compound	symmetry	system	theory	remark	ionization potential (semilocal DFT) [eV]	E$_{vac}$ − E$_{CBM}$ (semilocal DFT) [eV]
Lu$_{2}$AgO$_{3}$(OH)	P2$_{1}$/m, monoclinic	(001) surface plane, against: InP	DFT (r2SCAN)	-	5.14	2.03
TlHoTe$_{2}$	R-3m, rhombohedral	(0001) surface plane, against: TiO2	r2SCAN+rVV10	4f levels left out	3.30	2.56
Na$_{2}$Th$_{8}$(CN$_{2}$)$_{5}$N$_{8}$	R-3m, rhombohedral	(0001) surface plane	DFT (r2SCAN)	-	1.99	-0.18
ScAl$_{3}$O$_{6}$	Pna2$_{1}$, orthorhombic	(010) surface plane	DFT (r2SCAN)	a learned potential puts a cut that couldn't be used 0.37 J/m² lower	8.81	3.21
Lu$_{2}$YScC$_{3}$	P222$_{1}$, orthorhombic	(100) surface plane	r2SCAN+rVV10	-	3.26	2.57
ScAl7P8	P3m1	(10-10) surface, against: water	r2SCAN+rVV10	about 0.5 eV less on a face of like energy	6.14	4.04
Y2Sc2C3	I213	(100) surface	r2SCAN+rVV10	-	2.90	2.10
Ra$_{2}$CdO$_{3}$	Cmc2$_{1}$, orthorhombic	(100) surface plane	r2SCAN+rVV10	-	2.75	1.36
gallium orthoarsenate	P2$_{1}$/c, monoclinic	(010) surface plane	r2SCAN+rVV10	-	8.32	5.00
KB$_{5}$C	P4mm, tetragonal	(110) surface plane	r2SCAN+rVV10	a learned potential puts a cut that couldn't be used 0.43 J/m² lower	3.61	2.55
Rb$_{2}$SeS$_{4}$	C2, monoclinic	(001) surface plane	r2SCAN+rVV10	-	5.11	3.49
ordered Mg$_{0.5}$Cd$_{0.5}$GeN$_{2}$	Pc, monoclinic	(010) surface plane, against: water	r2SCAN+rVV10	-	5.88	3.71